LDA predicts that Cu2HgSiSe4 [I-42m] (remark: without LO-TO splitting) has a highest zone-center phonon frequency of 408 cm⁻¹. rVV10 gives In2GeCl2Br2 [Immm] a lowest optical phonon at the zone centre (negative if imaginary) of -73.62 cm⁻¹. vdW-DF gives yttrium gallium aluminum antimonide (Y2Ga2AlSb5) [R3m] (remark: doubtful: it includes the strain energy of another functional's geometry) a formation energy of -0.33 eV per atom. r²SCAN+rVV10 predicts that PtSeBr2 [P21/m] (using the PtTeBr2 cell parameters) (remark: without LO-TO splitting) has a highest zone-center phonon frequency of 249 cm⁻¹. MACE-MPA-0 (machine-learned potential) predicts that PtPdNi4 intermetallic [F-43m] has a volume of 12.6 Å³ per atom. PBEsol predicts that RhNiAg4 intermetallic [Pmmm] (remark: without LO-TO splitting) has a highest zone-center phonon frequency of 209 cm⁻¹. optPBE-vdW gives TaZnAl2 intermetallic [I-4m2] a lowest optical phonon at the zone centre (negative if imaginary) of 124.2 cm⁻¹. LDA gives In2B3As2Sb3 [Imm2] a volume of 21.1 Å³ per atom. SevenNet-0 (machine-learned potential) predicts that SiGe2S6 [Fdd2] (remark: doubtful: it relaxed to a cell whose proportions differ from the given one's by over 8%) has a formation energy of -0.46 eV per atom. PBEsol gives B4AsBi3 [I-42m] a volume of 18.3 Å³ per atom. LDA gives tungsten palladium nickel germanide (WPdNi2Ge2) [P4mm] a density of states within about 0.2 eV of the Fermi level of 0.767 states/eV per atom. r2SCAN gives Mg3La2Cu [Pmm2] a volume of 26.2 Å³ per atom. PBEsol gives NaAlTe2 [C2] a hole mass (harmonic mean over directions) of 1.164 m_e. BEEF-vdW predicts that lanthanum silver gold silicide (La2Ag3AuSi4) [C222] (under an applied pressure of 3 GPa) has a volume of 19.5 Å³ per atom. DSH+SOC gives scandium indium oxide (ScInO3) [Pmn21] a computed band gap of 4.56 eV. LDA gives PtZr2S3Se3 [P3m1] a volume of 21.1 Å³ per atom.